DFT results

Within HSE06, the (010) surface of Ti2NbMo3 (Amm2) (8.7 Å film) is found to have an E$_{vac}$ − E$_F$ of 4.43 eV.

NaAgC2 (P4/mmm) was studied in GW (G0W0 from r²SCAN), where its theoretical bandgap energy equals 2.50 eV.

Within r²SCAN+SOC, Sc2Rh4ZnIn (C2/m) is found to have an electronic density of states near the Fermi level (within about 0.4 eV) of 0.332 states/eV per atom.

orthorhombic nickel metavanadate(010) (Amm2) (5.3 Å thick) was studied in HSEsol, where its theoretical bandgap energy equals 3.70 eV.

Within r2SCAN, a neutral Vac$_\text{Bi}$ center in tetragonal zirconium bismuth oxide Zr$_2$BiO$_2$ (I4/mmm) (calculated in a cell of 25 atoms) is found to have a greatest distance moved by any host atom of 0.090 angstrom.

Within r²SCAN+rVV10, orthorhombic calcium gallium oxide Ca$_2$Ga$_2$O$_5$ (Ima2) is found to have a theoretical largest gap near E$_F$ of 2.996 eV and a theoretical highest occupied to lowest unoccupied eigenvalue gap of 2.996 eV.

Within PBEsol, Zn substituting for Ni (site 2 of 3) in MnFe3PtNi3 (Imm2) (16.7% Zn) is found to have a lattice parameter a of 3.584 angstrom, a lattice parameter b of 3.577 angstrom, a unit-cell parameter c of 14.55 angstrom, a mean distance between the dopant and its 12 nearest neighbours of 2.532 angstrom and a volumetric strain based on volume per atom of 1.567 %.

Within PET-MAD-S 1.6 (machine-learned potential), monoclinic Ba$_2$Al intermetallic (C2/m) is found to have a softest optical mode frequency at q = 0 (negative if unstable) of 45.62 cm^-1.

Within HSE06+D3(BJ), trigonal titanium niobium sulfide TiNb$_3$S$_8$ (P$\bar{3}$m1) is found to have a theoretical bandgap energy of 0.00 eV.

A sheet of trigonal La$_2$GeI$_2$ (P$\bar{3}$m1) (layer count 1) was studied in r²SCAN+D3(BJ) (remark: doubtful), where its hole effective mass (harmonic mean over directions) equals 0.433 m_e.

Within PET-OMAD-S (machine-learned potential), Ti substituting for Zr (12-fold site) in Zr3Ni4Si4 (Immm) (1 in 9) is found to have a substitution energy of 0.40 eV.

Within HSE06, tetragonal Sc$_2$Ga$_8$Al intermetallic (P4/mmm) is found to have an electronic density of states near the Fermi level (within about 0.4 eV) of 0.299 states/eV per atom.